Calculated properties

[r2SCAN+D3(BJ)+SOC] Ba2CuPt3Sn4 (space group P-4m2): energy of formation = -0.72 eV per atom